DFT results

Al3P2As [I-4m2], +1.5% biaxial strain in the (001) plane by GFN1-xTB (tight binding) => lowest optical phonon frequency at Γ (imaginary shown as negative) 85.25 cm^-1
LaCoAl5 intermetallic [P4/mmm], at 1.5 GPa by MACE-MPA-0 (machine-learned potential) => lowest optical phonon frequency at Γ (imaginary shown as negative) 115.3 cm^-1
SrRu2O6 (strontium ruthenium oxide) [P-31m], -1.6% biaxial strain in the (10-10) plane by GAM => lowest optical phonon frequency at Γ (imaginary shown as negative) 112.3 cm^-1
Cs3OI [Pm-3m] by SevenNet-0 (machine-learned potential) => lowest optical phonon frequency at Γ (imaginary shown as negative) 24.85 cm^-1
NiCu2 [I4/mmm], -1.6% uniaxial strain along [110] by PBEsol => lowest optical phonon frequency at Γ (imaginary shown as negative) 157.8 cm^-1
PtAu2Al [I-4m2] by MACE-MPA-0 (machine-learned potential) => lowest optical phonon frequency at Γ (imaginary shown as negative) 37.14 cm^-1
CaGa3 intermetallic [Pm-3m] by PBEsol => lowest optical phonon frequency at Γ (imaginary shown as negative) 75.36 cm^-1
CsPdO6Br [P312] by PBEsol => lowest optical phonon frequency at Γ (imaginary shown as negative) 52.09 cm^-1, ⟨ε∞⟩ 4.988, isotropically averaged refractive index n(λ → ∞) 2.233
GaAl3N3P [Amm2] by PET-OMat-S (machine-learned potential) => lowest optical phonon frequency at Γ (imaginary shown as negative) 115.7 cm^-1
TiAu4 intermetallic [I4/m], +0.75% uniaxial strain along [100] by r²SCAN => lowest optical phonon frequency at Γ (imaginary shown as negative) 64.75 cm^-1
Sr2MgZn [P4/mmm], +2.25% shear strain between [100] and [001] by PBEsol+SOC => lowest optical phonon frequency at Γ (imaginary shown as negative) 79.09 cm^-1
AlB2-type TiB2, +2.4% biaxial strain in the (10-10) plane, other dimensions held by r²SCAN => lowest optical phonon frequency at Γ (imaginary shown as negative) 471.3 cm^-1
KSeO2F [P2_1/m], +1.6% uniaxial strain along [100], other dimensions held by MACE-MPA-0 (machine-learned potential) => lowest optical phonon frequency at Γ (imaginary shown as negative) 37.97 cm^-1
Hf2Zr3NbN6 [P-6m2] by PBEsol => lowest optical phonon frequency at Γ (imaginary shown as negative) 66.70 cm^-1, phonon resistivity ρph perpendicular to c at T = 300 K 58.73 μΩ cm, c-axis electron-phonon resistivity at 300 K 17.06 μΩ cm, EPC constant λ 0.503, mean free path of electrons at 300 K 5.628 nm
Al5N2Sb3 [Imm2] by r²SCAN => lowest optical phonon frequency at Γ (imaginary shown as negative) 65.38 cm^-1
CoAgTe4 (cobalt silver telluride) [P2/m], at 1 GPa by HISS => lowest optical phonon frequency at Γ (imaginary shown as negative) 64.88 cm^-1